Simulation summary

With SevenNet-l3i5 (machine-learned potential), we obtain for HfZrSi2 (space group P4/mmm) a minimum optical phonon frequency ω_min at the Γ point (imaginary modes negative) of 80.90 cm^-1.
In the lab, CaZrO3 (orthorhombic perovskite, Pnma) shows a refractive index of 2.05 (at 589 nm, least principal value). With r2SCAN, we obtain for CaZrO3 (space group Amm2) a minimum optical phonon frequency ω_min at the Γ point (imaginary modes negative) of -90.00 cm^-1, a photon energy at which the absorption coefficient reaches 10 μm⁻¹ of 5.192 eV, a reflectance at 589 nm of 11.99 %, a n(589 nm) of 2.059, an extinction coefficient κ (λ = 589 nm) of 0.000 and a n(193 nm) of 2.791.